4H-SiC, pair made of a vanadium substitutional on Si and a Ge substitutional on Si, 4H polytype, charge 0, spin 1/2, on the hexagonal site of Si and the quasi-cubic site of Si, about Cs symmetry, nucleus: Si with 4 C at 1.87 to 1.89 Å, 3.05 Å from the atom with the most spin, mean of 2 alike / DD-PBE0 on HSE06 geometries (remark: the isotropic part lacks core polarization) / Fermi-contact hyperfine coupling a for silicon-29: -29.9 MHz / ²⁹Si dipolar hyperfine coupling T (A∥ = a_iso + 2T): -1.63 MHz
Si, pair made of interstitial O and substitutional Se, charge +1, spin 1/2, about Cs symmetry, nucleus: Si with 1 O at 1.60 Å, 2 Si at 2.32 Å and 1 Se at 2.44 Å, 4.09 Å from the atom with the most spin / PBEsol on HSE06 geometries (remark: probably depends on the cell's size; the isotropic part lacks core polarization) / Fermi-contact hyperfine coupling a for silicon-29: -13.3 MHz / ²⁹Si dipolar hyperfine coupling T (A∥ = a_iso + 2T): -5.17 MHz